{"formula": "SiO2 on Si(001) (model 2)", "case": "Si atom (bonded to 1 H at 1.71 Å and 4 Si at 2.33 to 2.51 Å; bonded to the added H; 8.1 Å into the Si from the interface) at interstitial H (charge -1; 9.1 Å into the Si from the interface) in a stack", "xc": "HSE06 ΔSCF", "remark": "atoms' shifts narrowly missed their lab check; one small model of the interface; the frozen core made Si's shifts 12% too large in test molecules", "core-level Si 2p binding-energy shift (relative to the mean line inside the Si without the defect) [eV]": -0.48}